## 4H-silicon carbide in P6₃mc, Ti_{Si}–V_{C}, 4H polytype, charge +1, spin 1/2, on the hexagonal site of C and the quasi-cubic site of Si, about Cs symmetry, nucleus: C with 4 Si at 1.88 to 1.90 Å, 5.74 Å from the atom with the most spin
HSE results
principal ¹³C hyperfine value (smallest in size): 6.58 MHz
principal ¹³C hyperfine value (middle in size): 6.61 MHz
principal ¹³C hyperfine value (largest in size): 10.3 MHz
core-polarization part of the isotropic ¹³C hyperfine coupling: -1.11 MHz